Compound, Symmetry, Method, Modulus of elasticity in shear [GPa], Tensile modulus [GPa]
Ta4Fe3, P6/mmm, r2SCAN, 106, 270